| Compound | Space group | Case | Method | Energy of formation [eV] |
|---|---|---|---|---|
| Ni6In2C | P4/mmm, no. 123 | neutral nickel vacancy defect (Vac_Ni) (12-fold site), 36-atom cell, chemical potentials of the pure elements | DFT (r2SCAN) | 0.60 |